DFT results

- α-cristobalite SiO2(101) surface with 4.9 single silanol groups per nm², band of the O-H stretch of weakly hydrogen-bonded OH bonded to Si (the higher in wavenumber of 2 such; one mode per cell) at the reacting site after the step La-O-H* + HfCl4 → La-O-HfCl3* + HCl (earlier: LaCp3 binds at O-H and loses Cp as CpH, then H2O replaces the grafted group's Cp with OH, releasing CpH (twice)), slab model with a cell area of 1.6 nm²: r²SCAN+rVV10 (remark: the product may have lower forms) mean length of the stretching bonds 0.967 Å, Cartesian force constant between the bond's two atoms (along the bond) 47.8 eV/Å², hydrogen-bond length from H to O 2.59 Å
- reaction Ru(hfac)2(CO)2* → Ru(hfac)2(CO)* + CO* on Ru(0001) precovered with 15.7 Zn per nm², 1.59 nm² cell, hfac: hexafluoroacetylacetonate: harmonic transition-state theory on rev-vdW-DF2 (remark: this method missed its lab check on clean surfaces' barriers; may be too fast, as any rise to the separated fragments isn't counted) log10 of the forward rate constant in s⁻¹ (200 °C) -5.5, log10 of the forward rate constant in s⁻¹ (300 °C) -2.2, log10 of the forward rate constant in s⁻¹ (400 °C) 0.0, log10 of the reaction probability per collision from the gas (300 °C) -17.3
- adsorbate-free monoclinic HfO2(001) surface, ordered monolayer of the carboxylic acid C8H8O2 (R-COOH → RCOO* + H*, R = benzyl, H* on a surface anion), 2.53 × 10¹⁴ molecules/cm², 2 per cell: r²SCAN+rVV10 on rev-vdW-DF2 geometries (remark: this kind of calculation missed its lab check; such changes were mostly too negative; the surface may rebuild to a lower form; includes a rearrangement of the surface) change in work function on coating (the step in the vacuum level, with no band bending) -1.53 eV
- decomposition of surface-bound CH3CH(CH3)OH to surface-bound CH3CH(CH3)O and H on Mo(110) with 10.7 coadsorbed CO per nm², periodic surface cell of 1.12 square nanometres: harmonic transition-state theory on RPBE//rev-vdW-DF2 (remark: may be too fast, as any rise to the separated fragments isn't counted) log10 of the reaction probability per collision from the gas (300 °C, if the layer doesn't block it) -27.9
- C (carbon) [No. 227], point defect Hg_C, charge 0, spin 1, about C2v symmetry, nucleus: C with 4 C at 1.50 to 1.57 Å, 1.5 Å from the atom with the most spin, mean of 2 alike: HSE06 principal ¹³C hyperfine value (smallest in size) -6.28 MHz, principal ¹³C hyperfine value (middle in size) -7.81 MHz, principal ¹³C hyperfine value (largest in size) -9.24 MHz, core-polarization part of the isotropic ¹³C hyperfine coupling 0.45 MHz
- AlN (aluminium nitride), point defect Sb_N, μ_tot(q = +6) = 0 μB, μ_tot(q = +5) = 1 μB: r2SCAN (remark: one charge is never the lowest (negative U); an unsure charge correction; such values missed their lab check) relaxation energy (charge +6, from the geometry of charge +5) 1.00 eV, Huang Rhys factor (charge +6, from the geometry of charge +5) 29, effective phonon energy (charge +6, along the +6/+5 configuration coordinate) 29 meV, relaxation energy (charge +5, from the geometry of charge +6) 1.08 eV, Huang Rhys factor (charge +5, from the geometry of charge +6) 32, effective phonon energy (charge +5, along the +6/+5 configuration coordinate) 29 meV
- rearranged amorphous Si3N4 with F and NH, one impact of a neutral 5 eV O atom, impinging normally, impact parameters 1.77 Å (H, 0.7 Å above the top) and 1.30 Å (N, at the top), slab 0 K, at the peak-force instant for the projectile: r2SCAN (remark: not checked against measurements; one trajectory, not a mean; a learned potential made the glass) potential energy (relative to the slab at rest and the projectile far away) 1.36 eV
- hydroxylated α-Al2O3(0001) surface with 15.3 bridging OH groups per nm², surface Al atom (bonded to 5 O; 1.4 Å below the adsorbate-free surface's top heavy atom; one of 2 alike) beside reacted MoCl5 (turned into Cl5HMoO (with OH from the slab, with no bond to the surface)), areal coverage of 0.73 per square nanometer: HSE06 ΔSCF on r²SCAN+rVV10 geometries (remark: its lab check passed, but had no case like this; other products may be lower) core-level Al 2p3/2 binding-energy shift (relative to the substrate's own line) 0.45 eV
- amorphous In-Ga-Zn-O (In:Ga:Zn = 1:1:2), O atom (bonded to 1 Ga and 2 Zn; 2.82 Å from the defect) at an O vacancy holding one H (charge -1; as H on metal; the missing O was bonded to 1 Ga and 2 Zn; nearest metals Zn at 1.6 Å, Ga at 1.7 Å, Zn at 2.1 Å, Zn at 3.2 Å and Ga at 3.3 Å): LAK on r²SCAN geometries (remark: such values missed their lab check; a learned potential made the glass; it may ionize in a larger cell; metals trap two of the electrons, and in HSE06 such forms are almost never as stable as charge +1) quadrupole coupling C_Q of ¹⁷O -2.42 MHz
- amorphous oxide of Ga and Zn in the atomic ratio 2:1, Zn atom (bonded to 4 O and 1 H; to 4 O without the defect; 2.11 Å from the defect) at interstitial H (charge -1; as H on metal; nearest metals Ga at 1.6 Å, Zn at 2.1 Å, Ga at 2.3 Å, Ga at 2.9 Å and Ga at 3.1 Å): LAK on r²SCAN geometries (remark: such values missed their lab check; a learned potential made the glass; usually not the lowest form at this charge; includes a lasting rearrangement of the glass) quadrupole coupling C_Q of ⁶⁷Zn -23.8 MHz
- Al_Si near the SiO2/Al0.25Ga0.75N polar-face interfaces, 1.9 Å inside the a-SiO2 layer, measured from interface 2 with the N-face (000-1) of Al0.25Ga0.75N, site bonded to 1 N atoms and 3 O atoms: HSE06 (remark: one site in one model; includes a wider rearrangement of the stack; involves a charge at which the stack's own anions bond to each other; this method missed its lab check) effective correlation energy U (charge 0) 0.22 eV
- bare Ni(111), surface Ni atom (bonded to 9 Ni, and to Cl and Mo of the adsorbate; 0.1 Å above the adsorbate-free surface's top heavy atom; one of 2 alike) beside the adsorbed product of the step MoCl5 → MoCl4* + Cl*, coverage 1.20 per nm²: RPBE ΔSCF on r²SCAN+rVV10 geometries (remark: its lab check passed, but had no case like this; the product may have lower forms; about the mean of a spin-split line) core-level Ni 2p3/2 binding-energy shift (relative to the substrate's own line) -0.13 eV
- CH3OH* → CH3O* + H* on acac-precovered Rh(111) (1.3 acac/nm²), 1.57 nm² cell, acac: acetylacetonate: r²SCAN+rVV10//rev-vdW-DF2 (remark: the same calculation in rev-vdW-DF2 missed its lab check on clean surfaces' barriers; the slab's lower magnetic state isn't used) activation barrier from the adsorbed reactant 0.98 eV, reverse activation barrier from the separately adsorbed products 1.10 eV
- amorphous Ta2O5 with 4.7 OH/nm², reaction O-Zr(NEtMe)3* + H2O → O-Zr(NEtMe)2(OH)* + HNEtMe (co-reactant's ligand exchange; following O-H* + Zr(NEtMe)4 → O-Zr(NEtMe)3* + HNEtMe; the grafted Zr is bonded to one O and one OH of the surface), 1.27 nm² simulation cell: r²SCAN+rVV10 (remark: one patch of a glass that a learned potential made; other bonds change too; the saddle covers only a later part of the step) Zr-O distance at the transition state (a bond that the reaction forms) 2.21 Å, H-O distance at the transition state (a bond that the reaction forms) 1.26 Å, H-N distance at the transition state (a bond that the reaction forms) 1.03 Å, O-H distance at the transition state (a bond that the reaction breaks, shorter of two) 1.16 Å, O-H distance at the transition state (a bond that the reaction breaks, longer of two) 1.87 Å, Zr-N distance at the transition state (a bond that the reaction breaks) 2.37 Å
- bare Cu(111) surface, N atom (bonded to 3 C and Al) of intact adsorbed AlH3(NEtMe2), areal coverage of 1.14 per square nanometer: r²SCAN on r²SCAN+rVV10 geometries (remark: at best metastable, as a reacted form is lower; the hole is probably overscreened in this small cell) Bader charge of N (with the core hole, counting its charge) -1.20 e, adsorbate's gain of Bader electrons with the core hole (which overstates the charge transfer) 0.54